rhombohedral Mg<sub>2</sub>Cu<sub>3</sub>S<sub>4</sub>Te (R3m) by r2SCAN => crystallographic density D<sub>x</sub> 3.928 g/cm³, mean nearest-neighbor separation 2.340 Å, lattice constant a 3.839 Å, lattice parameter c 49.19 Å, avg. NN distance at the Cu site (4 neighbors) 2.300 Å